## BaYS2F (space group P4/mmm, no. 123)
r2SCAN+rVV10 shifted to the HSE06 gap results
onset of direct absorption at 1 per μm: 3.23 eV
calculated onset above band gap: 0.37 eV
onset of direct absorption at 10 per μm: 3.94 eV
direct absorption at 589 nm: 0.00 per μm
efficiency of an ideal solar cell 0.5 μm thick by direct absorption: 2.2 %

## Sr2ErGaS5 (space group Cmc21, no. 36)
r2SCAN shifted to the HSE06 gap results
remark: 4f levels left out
onset of direct absorption at 1 per μm: 3.01 eV
calculated onset above band gap: 0.12 eV
onset of direct absorption at 10 per μm: 4.34 eV
direct absorption at 589 nm: 0.00 per μm
efficiency of an ideal solar cell 0.5 μm thick by direct absorption: 4.4 %

## C2H4CdIN5 (space group P21/c)
r2SCAN+rVV10 shifted to the HSE06 gap results
onset of direct absorption at 1 per μm: 5.01 eV
calculated onset above band gap: 0.48 eV
onset of direct absorption at 10 per μm: 5.62 eV
direct absorption at 589 nm: 0.00 per μm
efficiency of an ideal solar cell 0.5 μm thick by direct absorption: 0.0 %

## CaZr(PO4)2 (space group Pnma)
r2SCAN shifted to the HSE06 gap results
onset of direct absorption at 1 per μm: 6.48 eV
calculated onset above band gap: 0.17 eV
onset of direct absorption at 10 per μm: 6.53 eV
direct absorption at 589 nm: 0.00 per μm
efficiency of an ideal solar cell 0.5 μm thick by direct absorption: 0.0 %

## double perovskite Ca2LaRuO6
r2SCAN shifted to the HSE06 gap results
onset of direct absorption at 1 per μm: 2.98 eV
calculated onset above band gap: 0.12 eV
onset of direct absorption at 10 per μm: 3.18 eV
direct absorption at 589 nm: 0.00 per μm
efficiency of an ideal solar cell 0.5 μm thick by direct absorption: 4.6 %

## Li2CaNpCl8 (space group P-1)
r2SCAN+rVV10 shifted to the HSE06 gap results
onset of direct absorption at 1 per μm: 3.79 eV
calculated onset above band gap: 0.28 eV
onset of direct absorption at 10 per μm: 5.58 eV
direct absorption at 589 nm: 0.00 per μm
efficiency of an ideal solar cell 0.5 μm thick by direct absorption: 0.3 %

## In2O(TeO3)2 (space group C2/c, no. 15)
r2SCAN shifted to the HSE06 gap results
onset of direct absorption at 1 per μm: 4.20 eV
calculated onset above band gap: 0.19 eV
onset of direct absorption at 10 per μm: 4.56 eV
direct absorption at 589 nm: 0.00 per μm
efficiency of an ideal solar cell 0.5 μm thick by direct absorption: 0.0 %

## thorium dioxide (space group Pnma, no. 62)
r2SCAN shifted to the HSE06 gap results
onset of direct absorption at 1 per μm: 5.49 eV
calculated onset above band gap: 0.45 eV
onset of direct absorption at 10 per μm: 6.37 eV
direct absorption at 589 nm: 0.00 per μm
efficiency of an ideal solar cell 0.5 μm thick by direct absorption: 0.0 %

## In2Mo3O12 (space group Pbcn)
r2SCAN shifted to the HSE06 gap results
onset of direct absorption at 1 per μm: 5.58 eV
calculated onset above band gap: 0.08 eV
onset of direct absorption at 10 per μm: 5.72 eV
direct absorption at 589 nm: 0.00 per μm
efficiency of an ideal solar cell 0.5 μm thick by direct absorption: 0.0 %

## C10H7F3O3 (space group P-1)
r2SCAN+rVV10 shifted to the HSE06 gap results
onset of direct absorption at 1 per μm: 3.85 eV
calculated onset above band gap: 0.09 eV
onset of direct absorption at 10 per μm: 3.95 eV
direct absorption at 589 nm: 0.00 per μm
efficiency of an ideal solar cell 0.5 μm thick by direct absorption: 0.2 %

## RbPb3Cl7 (space group C2/m, no. 12)
r2SCAN shifted to the HSE06 gap + SOC results
onset of direct absorption at 1 per μm: 3.69 eV
calculated onset above band gap: 0.17 eV
onset of direct absorption at 10 per μm: 3.78 eV
direct absorption at 589 nm: 0.00 per μm
efficiency of an ideal solar cell 0.5 μm thick by direct absorption: 0.6 %

## Na2CeScCl8 (space group P2/m)
r2SCAN+U shifted to the HSE06 gap results
onset of direct absorption at 1 per μm: 5.72 eV
calculated onset above band gap: 1.54 eV
onset of direct absorption at 10 per μm: 6.61 eV
direct absorption at 589 nm: 0.00 per μm
efficiency of an ideal solar cell 0.5 μm thick by direct absorption: 0.0 %